Simulation summary

Ca2Ge3Ni4P in P4mm
functional: RPBE
remark: +2.32 eV on another face
RPBE adsorption energy difference E_ads(H) − E_ads(S): 1.45 eV